Simulation summary

| Formula | Case | Method | Remark | Distance from Si to its nearest bonded Cl neighbour [Å] | Longest Si–Cl bond length [Å] | d_Si-Si [Å] | Adsorbate–surface Si–N bond length [Å] | Height along the surface normal, measured from the adsorbate-free slab's topmost heavy atom [Å] |
|---|---|---|---|---|---|---|---|---|
| clean (10-10)-oriented GaN surface | Si atom (bonded to 3 Cl and Si, and to N of the surface) of intact adsorbed Si2Cl6, coverage 1.01 per nm² | r2SCAN+rVV10 | partly dissociated, with a bond stretched by over 18%; at best metastable, as a reacted form is lower | 2.09 | 2.48 | 2.39 | 1.76 | 1.9 |